Calculated properties

HSE06 gives PbZn2HgS4 [I-42m] (remark: doubtful: it includes the strain energy of another functional's geometry) a formation energy referenced to the I-42m phases of PbHg3S4 and PbZn3S4 of 9.044 meV atom⁻¹.